Compound, Symmetry, System, Theory, Remark, Result
hexagonal lanthanum oxide, P-3m1, "Hf-vacancy pair (Hf_{La}–V_{La}), ground-state configuration in each charge state", DFT-HSE06, an unsure charge correction; not checked against measurements, ∂(ε(-2/-3) − E_VBM)/∂P 2 meV/GPa; pressure coefficient of the depth of the (-2/-3) charge transition level below the conduction band edge 3 meV/GPa
rhombohedral perovskite lanthanum aluminate, -, "Zn substitutional on Al (Zn_{Al}), ground-state configuration in each charge state", DD-r2SCAN, "rough, as the host's stress is far from linear; not checked against measurements", ∂(ε(0/-1) − E_VBM)/∂P 3 meV/GPa; pressure coefficient of the depth of the (0/-1) charge transition level below the conduction band edge -11 meV/GPa
alpha-quartz silica, -, "C-N pair (C_{O}–N_{O}), ground-state configuration in each charge state", DD-r2SCAN, depends on the cell's size; not checked against measurements, ∂(ε(+1/0) − E_VBM)/∂P 53 meV/GPa; pressure coefficient of the depth of the (+1/0) charge transition level below the conduction band edge 76 meV/GPa